Simulation summary

Calculations on Mg8ZnN6 (P63/mcm) with HSE yield a calculated smallest direct band-gap energy E<sub>g</sub>,dir of 2.18 eV.

Calculations on MgBe<sub>10</sub>C<sub>4</sub>N<sub>2</sub> (R-3m) with HSE yield a calculated smallest direct band-gap energy E<sub>g</sub>,dir of 4.55 eV.